Crystal  Symmetry  System  Functional  Remark  Result  measured
MgZn2O3  Cm, #8  +1% equibiaxial strain in (010)  PBE  -  m_h* (harmonic average over directions) 0.668 m_0; E(ε) − E(0) 1.237 meV per atom; mean in-plane stress σ_∥ (positive = tensile) 1.792 GPa  -
A-La2O3  -  -1% uniaxial deformation along [0001]  PBE+D3(BJ)  doubtful  m_h* (harmonic average over directions) 1.855 m_0  -
ordered W0.5Mo0.5O3  -  two-dimensional (2D) nanosheet, +1% uniaxial strain along the shortest lattice vector  PBE  -  m_h* (harmonic average over directions) 1.225 m_0; E(ε) − E(0) 0.649 meV per atom; in-plane uniaxial stress (+ tensile, − compressive) 1.589 N/m  -
YSc2Al3N6  C2/m, #12  +2% equibiaxial strain in (001)  LDA  -  m_h* (harmonic average over directions) 0.465 m_0  -
Bi2Sb4SeTe8  Cm  -  r2SCAN+D3(BJ)  -  m_h* (harmonic average over directions) 0.154 m_0  -
ordered Sn0.75Ge0.25O2  Immm, #71  +0.5% equibiaxial strain in (100)  TPSS  -  m_h* (harmonic average over directions) 1.391 m_0  -
LiFeBiNbO6  Pm, #6  -  WC  doubtful  m_h* (harmonic average over directions) 3.500 m_0  -
LuTaO4  Immm  -  r2SCAN  -  m_h* (harmonic average over directions) 0.992 m_0; configurational energy (Cmmm ordering taken as zero) -25.64 meV per atom  -
NaLi2Bi3S6  C2/m, #12  +1.5% equibiaxial strain in (010)  PBE+D4  doubtful  m_h* (harmonic average over directions) 0.900 m_0  -
TiSn3O8  P2  -  PBEsol  doubtful  m_h* (harmonic average over directions) 3.096 m_0  -
In4Te5S  Cm  -  PBE+D3(BJ)  doubtful  m_h* (harmonic average over directions) 0.784 m_0  -
Li8HfO6  R-3, #148  +2% equibiaxial strain in (0001)  PBE  -  m_h* (harmonic average over directions) 1.264 m_0; E(ε) − E(0) 3.918 meV per atom; mean in-plane stress σ_∥ (positive = tensile) 3.780 GPa  -
wurtzite CdS  P63mc  -  WC  -  m_h* (harmonic average over directions) 0.322 m_0  hole mass 0.8 m_e (300 K)
TiSiO4  F-43m, #216  under +3.6% shear between [110] and [001]  PBE  doubtful  m_h* (harmonic average over directions) 1.641 m_0  -
WMo3S4Se4  P3m1, #156  -  PBE+D3(BJ)  -  m_h* (harmonic average over directions) 0.909 m_0  -
ZrSi5N8  Pm  -  rev-vdW-DF2  -  m_h* (harmonic average over directions) 1.165 m_0  -
Sc2InAlO6  R3  -  r2SCAN  -  m_h* (harmonic average over directions) 1.671 m_0  -
Pb3ZrHf2O9  Cmmm, #65  -  PBEsol  doubtful  m_h* (harmonic average over directions) 0.484 m_0  -
1T-SnSSe  -  +0.75% equibiaxial strain in (0001)  MS2  doubtful  m_h* (harmonic average over directions) 0.683 m_0  -
Ti3Sn3N8  P-6, #174  -  PBE  doubtful  m_h* (harmonic average over directions) 1.272 m_0  -
HfGe2TiO8  C2/m, #12  +2% equibiaxial strain in (010)  r2SCAN  -  m_h* (harmonic average over directions) 1.893 m_0; E(ε) − E(0) 9.656 meV per atom; mean in-plane stress σ_∥ (positive = tensile) 7.505 GPa  -
SnCdO2  P4mm  on the lattice of SnZnO2  PBE+D3(BJ)  -  m_h* (harmonic average over directions) 0.684 m_0  -
gamma-Si3N4  Fd-3m, #227  +1.6% equibiaxial strain in (110)  GFN1-xTB (tight binding)  -  m_h* (harmonic average over directions) 0.906 m_0; E(ε) − E(0) 7.939 meV per atom; mean in-plane stress σ_∥ (positive = tensile) 8.591 GPa  -
BaSnCl4  R-3m, #166  -  rev-vdW-DF2  doubtful  m_h* (harmonic average over directions) 2.183 m_0  -